DFT results

adsorbed AlF3 on Al-terminated NiAl(100) was studied in rev-vdW-DF2, where its minimum Al(ads)-Al(surf) bond distance equals 2.79 Å, its shortest F–Al bond length between adsorbate and surface equals 1.84 Å and its maximum Al–F bond distance in the adsorbate equals 1.87 Å. Within rev-vdW-DF2, AlH3(N(CH3)3) adsorbed on Al-terminated θ-CuAl2(001) precovered with 6.2 I per nm² (1.46 nm² cell) (remark: the layer rearranges into a higher form than its reference, and a lower one may exist) is found to have a minimum Al(ads)-Al(surf) bond distance of 2.85 Å, a shortest H–Al bond length between adsorbate and surface of 1.75 Å, a d_Al–N of the adsorbed species of 2.11 Å, a d_C–N of the adsorbed species of 1.49 Å and a maximum Al–H bond distance in the adsorbate of 1.92 Å. AlI3 on Al-terminated Al3Ti(110) with 17.1 preadsorbed Al atoms per nm² (1.4 nm² cell) was studied in rev-vdW-DF2 (remark: the surface itself rearranges), where its minimum Al(ads)-Al(surf) bond distance equals 2.54 Å, its shortest I–Al bond length between adsorbate and surface equals 2.86 Å and its maximum Al–I bond distance in the adsorbate equals 2.69 Å. Within rev-vdW-DF2, AlHI2 adsorbed on Al-terminated D023-ZrAl3(110) is found to have a minimum Al(ads)-Al(surf) bond distance of 2.65 Å, a shortest Al–Zr bond length between adsorbate and surface of 2.79 Å, a shortest H–Al bond length between adsorbate and surface of 1.75 Å, a shortest I–Al bond length between adsorbate and surface of 2.88 Å, a d_Al–H of the adsorbed species of 1.80 Å and a maximum Al–I bond distance in the adsorbate of 2.71 Å.